DFT results

According to DFT-PBEsol, CdHgSn<sub>2</sub>S<sub>2</sub> (#6) has an energy relative to the composition-weighted average of HgSnS and CdSnS in their P21/m forms of -0.328 meV per atom.